Computed values

Task: estimate the DFT-r2SCAN result for As4 In7 Sb3 (space group R3).
Answer: G$_{VRH}$ 25.22 GPa, Young's modulus (Voigt–Reuss–Hill average) 64.82 GPa, elastic modulus C$_{11}$ 88.95 GPa, elastic modulus C$_{12}$ 33.62 GPa, elastic modulus C$_{13}$ 28.02 GPa and elastic modulus C$_{33}$ 94.92 GPa

Q: What does vdW-DF2 give for PbGe3SSe3 (space group Cm) (-2.25% uniaxial strain along [010])?
A: The strain energy E$_{s}$ is 1.896 meV/atom and the σ (uniaxial, tension positive) is -0.924 GPa.

Q: What does DFT-r2SCAN give for trilayer nickelate La438 (pressure: 8 GPa)?
A: The DOS near E$_{F}$ (about ±0.4 eV) is 0.208 states/eV per atom.

Q: What does MS1 give for Cu1 P4 Pd3 Sr2 (space group P-4m2)?
A: The theoretical electronic band gap is 0.0 eV.

Task: estimate the r²SCAN+rVV10 result for Mg3 Si2 Y2 (space group C2/m).
Answer: DOS near E$_{F}$ (about ±0.2 eV) 0.487 states/eV per atom

Q: What does DFT-HSE06 give for Sn1 Ti3 (space group Cmcm) (shear strain of +2.25% between the [100] and [010] directions)?
A: The theoretical electronic band gap is 0.0 eV.

Q: What does MACE-MPA-0 (machine-learned potential) give for Al3 Cu1 Li1 Ni1 Zr3 (space group P-62c) (pressure: 6 GPa)?
A: The average volume per atom is 16 Å^3/atom.

Task: estimate the DFT-HSE06 result for LiAg2BiCl6 (space group R3).
Answer: theoretical minimum vertical band gap 4.436 eV

Q: What does DFT-PBEsol give for Cd4 Ga1 N2 Zn1 (space group P-6m2) (remark: without LO-TO splitting)?
A: The top zone-centre optical mode is 341 cm-1.

Q: What does DFT-r2SCAN give for Co3 Rh2 (space group Fmmm) (remark: doubtful: it includes the strain energy of another functional's geometry)?
A: The E$_{form}$ is 0.2 eV per atom.

Q: What does DFT (LDA) give for Ag1 Cu2 Sb1 Te4 (space group I-42m)?
A: The DOS near E$_{F}$ (about ±0.2 eV) is 0.266 states/eV per atom.

Q: What does TPSS give for S1 Sb1 Sc1 (space group P4/nmm) (under uniaxial strain of +1.5% in the [001] direction)?
A: The DOS near E$_{F}$ (about ±0.2 eV) is 0.111 states/eV per atom.